1. CoPd5Cu6Sn4 [Fmmm]: HSE06 theoretical band gap 0.00 eV
2. YSrSe$_{2}$F (100) [P4/nmm], 8.1-Å-thick slab: optB88-vdW electron affinity 3.88 eV